formula  system  functional  remark  ¹¹⁵In NMR quadrupolar coupling parameter C_Q [MHz]
a-InGaZnO₄ at a low density of 4.75 g/cm³  In atom (bonded to 5 O; 3.82 Å from the defect) at an O vacancy holding one H (charge +1; as H on metal; the missing O was bonded to 2 In and 1 Ga; nearest metals Ga at 1.7 Å, In at 2.1 Å, Zn at 3.3 Å, In at 3.4 Å and In at 3.6 Å)  LAK on r2SCAN geometries  such values missed their lab check, which had only other elements; a learned potential made the glass; includes a lasting rearrangement of the glass  -106